Calculated properties

Crystal & Symmetry & System & Theory & Result \\
\hline
MnGa$_{2}$S$_{4}$ & R3m & two-dimensional crystal, 2 layers & rev-vdW-DF2 & mean distance to the nearest neighbour 2.323 Å; height between the outermost atoms 21.36 Å; mean spacing of the layers 12.17 Å \\
Fe$_{3}$S$_{4}$ & C2/m & - & HSE06 & theoretical band gap 0.00 eV \\
Au$_{7}$AgIn$_{2}$Sb$_{2}$ & I4/mmm & Bi incorporated on the Sb sublattice, 1 in 4 & PBEsol & density of states within about 0.4 eV of the Fermi level 0.397 states/eV per atom \\
TaW$_{3}$(010) surface & Immm & 4.5 Å film & rMS-RPBEl & work function 4.48 eV \\